Q: What does TM give for Co₇LiCu₄ [Pmm2] (remark: doubtful: it includes the strain energy of another functional's geometry)?
A: The heat of formation is 0.12 eV atom⁻¹.

Q: What does PBEsol give for Mg2LaPt [Cmcm]?
A: The heat of formation is -0.68 eV atom⁻¹.

Task: estimate the r²SCAN+rVV10 result for TiSnZrS₆ [P3̄1c].
Answer: heat of formation -1.27 eV atom⁻¹

Task: estimate the HSE06 result for Ti₄MoWNi₂ [P4/mmm].
Answer: heat of formation -0.20 eV atom⁻¹

Task: estimate the WC result for Ni₅GaSi [P4/mmm] (remark: doubtful: it includes the strain energy of another functional's geometry).
Answer: heat of formation -0.34 eV atom⁻¹

Task: estimate the LDA result for HfNi₇ [P6̄m2] (remark: doubtful: it includes the strain energy of another functional's geometry).
Answer: heat of formation -0.20 eV atom⁻¹

Q: What does optB88-vdW give for IrPtCuAl₃ [Pmm2] (remark: doubtful: it includes the strain energy of another functional's geometry)?
A: The heat of formation is -0.23 eV atom⁻¹.

Task: estimate the MACE-MPA-0 (machine-learned potential) result for PbO₂ [Pnma].
Answer: heat of formation -0.96 eV atom⁻¹
In experiments on PbO2 (β, P42/mnm), the formation enthalpy is -0.9557 eV/atom (298 K).

Task: estimate the LDA result for MnAl₆Ga₂ [P6̄2m].
Answer: heat of formation -0.10 eV atom⁻¹

Q: What does PBEsol+D3 give for C₁₂H₁₆CdN₂O₈ [C2/m] (remark: doubtful: it includes the strain energy of another functional's geometry)?
A: The heat of formation is -0.58 eV atom⁻¹.

Q: What does r2SCAN give for Zn₂Pb₂SSe₃ [P3m1]?
A: The heat of formation is -0.63 eV atom⁻¹.

Task: estimate the PET-OMat-S (machine-learned potential) result for CoNiAl2 [Fm-3m].
Answer: heat of formation -0.60 eV atom⁻¹

Task: estimate the PBEsol result for Sr₃ZnO₄ [Amm2] (remark: doubtful: two programs disagree under PBEsol).
Answer: heat of formation -2.29 eV atom⁻¹

Q: What does r2SCAN give for Sc2Al3P3S3 [Pmm2]?
A: The heat of formation is -1.20 eV atom⁻¹.

Q: What does r2SCAN give for Fe2CoPtNi2 [P4mm]?
A: The heat of formation is -0.07 eV atom⁻¹.

Task: estimate the LDA result for Sc₆Ag₂Ga₃Sn [I4mm] (remark: doubtful: it includes the strain energy of another functional's geometry).
Answer: heat of formation -0.53 eV atom⁻¹